Calculated properties

compound & space group & case & functional & remark & isotropic hyperfine constant a$_{iso}$ of ¹³⁹La [MHz] & ¹³⁹La dipolar hyperfine term A$_{dip}$ (A∥ = A$_{iso}$ + 2A_dip) [MHz] \\
\hline
hexagonal La2O3 & P-3m1 & Zr on La's site next to a vacancy of O, charge -2, spin 3/2, on the O site with 4 La at a mean 2.39 Å, about C3v symmetry, nucleus: La with 7 O at 2.36 to 2.79 Å, 3.7 Å from the atom with the most spin & r²SCAN on HSE06 geometries & hardly checked against measurements for such a metal; the orbital term is left out, and may be large; the isotropic part lacks core polarization & 58.1 & 6.33 \\